Computed values

| crystal | space group | theory | maximum local magnetic moment [Bohr magnetons] | saturation magnetization [T] | magnitude of the spin polarisation P at the Fermi energy [%] | E(lowest non-FM order) − E(FM) [meV per magnetic atom] |
|---|---|---|---|---|---|---|
| CaMn2O6Y | P2_1/m, #11 | r2SCAN meta-GGA | 3.00 | 0.76 | 100 | 17 |
| BeFe | P6_3/mmc, #194 | r2SCAN meta-GGA | 2.73 | 0.00 | 0.0 | -11 |